Computed values

Within MACE-MPA-0 (machine-learned potential), ScHf3C2Se2 (space group P3m1) is found to have a G$_{H}$ of 98.90 GPa, a Hill Young's modulus E$_{H}$ of 245.3 GPa, an elastic stiffness constant C$_{11}$ of 301.1 GPa, an elastic stiffness constant C$_{12}$ of 93.23 GPa, an elastic stiffness constant C$_{13}$ of 94.13 GPa and an elastic stiffness constant C$_{33}$ of 255.4 GPa.
Within MACE-MPA-0 (machine-learned potential), trigonal YSc$_{4}$AlN$_{6}$ (space group P3m1) is found to have a lowest Γ-point phonon frequency excluding acoustic modes (imaginary reported as negative) of 92.51 cm-1.
cubic CrRu$_{3}$ (space group Pm$\bar{3}$m) was studied in PET-OMat-S (machine-learned potential), where its formation energy per atom equals 0.11 eV per atom.
Within PET-OMat-S (machine-learned potential), rhombohedral Co$_{3}$Sn$_{2}$AgIn$_{2}$ (space group R3m) is found to have an average volume per atom of 17.5 A^3/atom.